Computed values

Crystal & Symmetry & Functional & Result \\
\hline
Na2CuZnF8 & Cmmm & DFT-r2SCAN & occupation n_3d per Cu atom 8.6; Cu 3d-band center vs. E$_F$ (occupied states) -3.76 eV; occupation n_3d per Zn atom 9.7; Zn 3d-band center vs. E$_F$ (occupied states) -4.34 eV; occupation n_2p per F atom 5.7; F 2p-band center vs. E$_F$ (occupied states) -2.03 eV \\
Au1 Sb2 Se1 & C2/m & DFT-r2SCAN & occupation n_5d per Au atom 9.6; Au 5d-band center vs. E$_F$ (occupied states) -5.26 eV; occupation n_5s per Sb atom 1.9; Sb 5s-band center vs. E$_F$ (occupied states) -9.16 eV; occupation n_5p per Sb atom 3.1; Sb 5p-band center vs. E$_F$ (occupied states) -3.51 eV \\
C$_{20}$H$_{28}$MgNa$_2$O$_{26}$ & C2/m & r2SCAN+rVV10 & occupation n_1s per H atom 0.4; occupied H 1s band center relative to the valence band maximum -6.48 eV; occupation n_2p per C atom 2.4; occupied C 2p band center relative to the valence band maximum -4.94 eV; occupation n_2p per O atom 4.8; occupied O 2p band center relative to the valence band maximum -3.19 eV \\
Cs1 F5 Sb1 Tl1 & Cmcm & DFT-r2SCAN & occupation n_5p per Cs atom 5.9; occupied Cs 5p band center relative to the valence band maximum -6.36 eV; occupation n_6s per Tl atom 1.9; occupied Tl 6s band center relative to the valence band maximum -2.57 eV; occupation n_6p per Tl atom 0.4; occupied Tl 6p band center relative to the valence band maximum -3.27 eV \\
LaAg$_6$Zn$_2$ intermetallic & P4/mmm & DFT-r2SCAN & occupation n_5d per La atom 2.5; La 5d-band center vs. E$_F$ (occupied states) -1.98 eV; occupation n_4f per La atom 0.1; La 4f-band center vs. E$_F$ (occupied states) -1.60 eV; occupation n_4d per Ag atom 9.9; Ag 4d-band center vs. E$_F$ (occupied states) -4.85 eV \\
YIn$_2$F$_4$ (yttrium indium fluoride) & I4/mmm & DFT-r2SCAN & occupation n_4d per Y atom 0.9; Y 4d-band center vs. E$_F$ (occupied states) -6.57 eV; occupation n_5s per In atom 1.3; In 5s-band center vs. E$_F$ (occupied states) -4.83 eV; occupation n_5p per In atom 1.3; In 5p-band center vs. E$_F$ (occupied states) -3.25 eV \\
Sr3Ag4Al2 & C2/m & DFT-r2SCAN & occupation n_4d per Ag atom 9.9; Ag 4d-band center vs. E$_F$ (occupied states) -5.11 eV; occupation n_3p per Al atom 2.8; Al 3p-band center vs. E$_F$ (occupied states) -1.92 eV \\
Co$_5$Cu intermetallic & Amm2 & DFT-r2SCAN & occupation n_3d per Co atom 7.8; Co 3d-band center vs. E$_F$ (occupied states) -2.73 eV; occupation n_3d per Cu atom 9.7; Cu 3d-band center vs. E$_F$ (occupied states) -3.43 eV \\
ordered CdTe$_{0.25}$Se$_{0.75}$ & P-43m & r2SCAN+rVV10 & occupation n_4p per Se atom 5.2; occupied Se 4p band center relative to the valence band maximum -2.14 eV \\
olivine-type NaSmGeO$_4$ & - & DFT-r2SCAN & occupation n_2p per O atom 5.0; occupied O 2p band center relative to the valence band maximum -1.56 eV \\
Tl$_2$CaOsO$_6$ (thallium calcium osmium oxide) & C2/m & DFT-r2SCAN & occupation n_6s per Tl atom 1.8; occupied Tl 6s band center relative to the valence band maximum -3.39 eV; occupation n_6p per Tl atom 0.5; occupied Tl 6p band center relative to the valence band maximum -3.36 eV; occupation n_5d per Os atom 4.6; occupied Os 5d band center relative to the valence band maximum -6.28 eV \\
RhGa5 & I4/mcm & DFT-r2SCAN & occupation n_4d per Rh atom 8.3; Rh 4d-band center vs. E$_F$ (occupied states) -3.15 eV; occupation n_4s per Ga atom 1.1; Ga 4s-band center vs. E$_F$ (occupied states) -6.17 eV; occupation n_4p per Ga atom 1.9; Ga 4p-band center vs. E$_F$ (occupied states) -3.99 eV \\
YInS$_3$ (yttrium indium sulfide) & R-3 & DFT-r2SCAN & occupation n_4d per Y atom 1.7; occupation n_5s per In atom 0.9; occupied In 5s band center relative to the valence band maximum -5.73 eV; occupation n_5p per In atom 1.5; occupation n_3p per S atom 4.7; occupied S 3p band center relative to the valence band maximum -1.62 eV \\
C$_7$H$_4$N$_4$O$_3$Zn & P2$_1$/c & r2SCAN+rVV10 & occupation n_2p per N atom 3.7; occupied N 2p band center relative to the valence band maximum -4.84 eV; occupation n_1s per H atom 0.7; occupied H 1s band center relative to the valence band maximum -6.17 eV \\
K2 O26 Pd1 S8 & P-1 & DFT-r2SCAN & occupation n_3p per K atom 6.0; occupied K 3p band center relative to the valence band maximum -11.31 eV; occupation n_4d per Pd atom 8.6; occupied Pd 4d band center relative to the valence band maximum -1.15 eV; occupation n_3p per S atom 1.3; occupied S 3p band center relative to the valence band maximum -7.17 eV \\
Ac1 Al3 B4 O12 & R32 & DFT-r2SCAN & occupation n_2p per B atom 1.0; occupied B 2p band center relative to the valence band maximum -4.94 eV; occupation n_2p per O atom 4.9; occupied O 2p band center relative to the valence band maximum -3.27 eV \\